Calculated properties

[Ge(C₂O₄)₂(OH)₂]²⁻ in aqueous solution, octahedral, singlet, ligand bound by 4 carboxyl O; ligand, in any protonation state: oxalate; ωB97M-V/SMD//B3LYP-D4 with no outer waters; smallest Ge–O_carboxyl WBI: 0.43; maximum Ge–O(carboxyl) Wiberg bond index (WBI): 0.45; Ge–OH Wiberg bond index: 0.68